| compound | system | method | remark | result |
|---|---|---|---|---|
| removal of the CH3C(CH2)(CH3)N ligand from adsorbed Mo(CH3C(CH2)(CH3)N) on Mo(111) to form Mo* + CH3C(CH2)(CH3)N* | - | RPBE//rev-vdW-DF2 | this method puts whole depositions too far uphill | surface reaction energy ΔE, each adsorbate in its own cell 0.41 eV |
| loss of H from the side group of cyclo[C(C(C)(CH3))CHCHC(CH2)CHCH]* to the surface, giving cyclo[C(C(C)(CH2))CHCHC(CH2)CHCH]* + H*, on Ru(0001) | - | optB88-vdW//rev-vdW-DF2 | not checked against measurements | surface reaction energy ΔE, each adsorbate in its own cell 0.11 eV |
| Mo(NH)(OH)* → Mo(NH)* + OH* on the Mo/N-terminated β-Mo2N(001) surface | - | RPBE//rev-vdW-DF2 | this method puts whole depositions too far uphill; the program warned about an electronic state | surface reaction energy ΔE, each adsorbate in its own cell 1.40 eV |
| bare Si(100), with buckled dimers (p(2×2)) | reaction HfCl4 → HfCl3* + Cl* (dissociative adsorption), 1.18 nm² cell | HSE06-D3(BJ)//r²SCAN+rVV10 | not checked against measurements | overall reaction energy, from the separated reactants to the product -1.92 eV; energy of reaction from isolated reactants to product, at the best site identified -1.95 eV |
| CHCHC(ads) → CHC(ads) + CH(ads) on Rh(111) | - | rev-vdW-DF2 | not checked against measurements | surface reaction energy ΔE, each adsorbate in its own cell -0.07 eV |
| Ti(NH2)I3(a) → Ti(NH2)I2(a) + I(a) on TiN(100)-N/Ti | - | optB88-vdW//rev-vdW-DF2 | this method puts whole depositions too far uphill | surface reaction energy ΔE, each adsorbate in its own cell 0.65 eV |
| (101) face of α-cristobalite (SiO2) bearing 4.9 single silanols (≡Si–OH) per square nanometre | reaction O-AlMe2* + OH → O-AlMe(OH)* + Me (ligand's substitution by a radical; following O-H* + AlMe3 → O-AlMe2* + CH4; the grafted Al is bonded to one O and one OH of the surface), 1.63 nm² cell | RPBE//r²SCAN+rVV10 | not checked against measurements | net energy change from isolated reactants to isolated products -2.27 eV; ΔE_rxn (separated reactants → separated products, best site found) -2.38 eV; energy of reaction with all products still adsorbed, relative to the isolated reactants -2.18 eV; desorption energy of the gaseous byproduct -0.09 eV |